Calculated properties

crystal	case	functional	remark	BE(Si 2p3/2) relative to E_vac of the surface prior to adsorption (single-line experimental calibration) [eV]	Si 2p3/2 BE shift from the substrate signal [eV]	initial-state contribution to the substrate-referenced silicon 2p3/2 binding-energy shift [eV]	final-state relaxation term in BE(Si 2p3/2) − BE(substrate Si 2p3/2) [eV]
bare Si(111) reconstructed 2×2 with adatoms and rest atoms	surface Si atom (bonded to H and 3 Si; 1.1 Å below the adsorbate-free surface's top heavy atom) beside reacted HBr (split into Br (on Si) and H (on Si)), surface coverage 0.65 nm⁻²	r2SCAN ΔSCF on r2SCAN+rVV10 geometries	its lab check passed, but had no case like this; the real surface's full reconstruction is left out; other products may be lower	104.29	0.21	-0.10	0.31